DFT results

Task: estimate the LAK on r²SCAN geometries result for a Zn atom (neighbours O at 1.92, 1.92, 1.97 and 1.99 Å; nearest metal Ga at 3.10 Å; 3.15 Å from the defect) at interstitial H (charge +1; as a hydroxyl; nearest metals Ga at 2.3 Å, In at 2.8 Å, Ga at 3.0 Å, Zn at 3.1 Å and Ga at 3.2 Å) in amorphous In-Ga-Zn oxide (In:Ga:Zn = 1:4:1) (remark: such values missed their lab check; a learned potential made the glass; includes a lasting rearrangement of the glass; the sign means little, as η is near 1).
Answer: C_Q (e²qQ/h) of ⁶⁷Zn 12.4 MHz and quadrupolar asymmetry parameter ηQ 0.97

Task: estimate the RPBE//rev-vdW-DF2 result for cyclo[CH(SiH)CHCHCHCH] adsorbed on Si/Ti-terminated Ti5Si3(0001) (remark: the same calculation in rev-vdW-DF2 missed its lab check; the program warned about an electronic state; some starts fell apart, so it may be short-lived).
Answer: E_form (ref. SiH₄(g), CH₄(g), H₂(g)) 6.22 eV

Task: estimate the HISS result for Ca on Ga's site next to a vacancy of O in β-Ga2O3 (C2/m) (on the Ga site with 4 O neighbours at a mean 1.84 Å and the O site with 3 Ga neighbours at a mean 1.91 Å, net spin 2 μB at charge +3 and 1 μB at charge +2) (remark: the host also self-traps holes; such values missed their lab check).
Answer: vertical absorption energy for exciting a valence band electron to the defect at charge +3 2.50 eV

Q: What does HSE06 give for a F interstitial defect paired with a Mn dopant on a Ga site in hexagonal gallium nitride (charge +2, spin 1/2, about Cs symmetry, nucleus: Ga with 4 N at 1.93 to 2.04 Å, 3.24 Å from the atom with the most spin, mean of 2 alike) (remark: may be spin-contaminated; the isotropic part lacks core polarization)?
A: The ⁶⁹Ga isotropic hyperfine coupling is 45.5 MHz and the Ga-69 dipolar hyperfine constant A_dip (A∥ = A_iso + 2A_dip) is 1.50 MHz.

Task: estimate the HSE06 ΔSCF on r²SCAN+rVV10 geometries result for a C atom (bonded to 3 H and C) of intact adsorbed Si(nPr)Cl3 on OH-terminated anatase TiO₂(001) (4.7 terminal OH nm⁻²) (areal coverage of 0.78 per square nanometer) (remark: its lab check passed, but had no case like this; the real surface's full reconstruction is left out).
Answer: C 1s binding energy (referenced to the vacuum level of the adsorbate-free surface, calibrated to one measured line) 289.85 eV

Task: estimate the rev-vdW-DF2 result for an ordered monolayer of the phosphonic acid C11H23O3P (R-PO(OH)2 → RPO3H* + ½ H2, R = undec-10-enyl) on bare W(110) (4.04 molecules per nm², 2 per cell) (remark: not checked against measurements).
Answer: monolayer formation energy per molecule from the uncoated substrate and the vapor (negative values favorable) -3.54 eV, area-normalized reaction energy with respect to the uncoated substrate and the vapor (negative values favorable) -14.3 eV/nm² and substrate workfunction (WF) before SAM deposition 5.12 eV

Task: estimate the rev-vdW-DF2 result for substitutional W on the Ti site 4.5 Å below the Si-terminated C49-TiSi₂(021) surface (lattice constants in the order a < c < b) (remark: this method missed its lab check on pure metals; the real surface would probably be partly covered by its own adatoms).
Answer: substitution energy E_sub (W on the Ti site, elemental solid reference states) 1.55 eV

Q: What does r²SCAN+rVV10//rev-vdW-DF2 give for the reaction Si2H6* → SiH3SiH2* + H* on Si-terminated NiSi2(111) precovered with 1.7 PF3 per nm² (1.15 nm² cell) (remark: the same calculation in rev-vdW-DF2 missed its lab check on clean surfaces' barriers)?
A: The ETS − EIS, with the adsorbed reactant as initial state is 0.56 eV, the transition-state energy referenced to the vapour-phase reactant is 0.17 eV and the ETS(covered) − ETS(clean), both relative to the gas phase is -0.05 eV.